Computed values

Crystal; System; Functional; Remark; ΔE_rxn (species adsorbed separately) [eV]
step NH3* → NH2* + H* on hfac-precovered Ir(111) (1.9 hfac/nm²); 1.61 nm² cell, hfac: hexafluoroacetylacetonate; RPBE//rev-vdW-DF2; "not checked against measurements; the layer rearranges into a higher form than its reference, and a lower one may exist"; 0.85